{"formula": "Rh7B3", "sg": "No. 186", "xc": "RPBE//rev-vdW-DF2", "remark": "not checked against measurements", "harmonic formation enthalpy at 298 K [eV per atom]": -0.266}
{"formula": "gas-phase reaction Ru2Cl4(CO)6 → Ru2Cl4(CO)5 + CO", "xc": "RPBE//PBE0-D3(BJ)", "remark": "the same calculation in ωB97M-V missed its lab check", "ΔH_r(T = 298 K) [kJ mol⁻¹]": 42.2}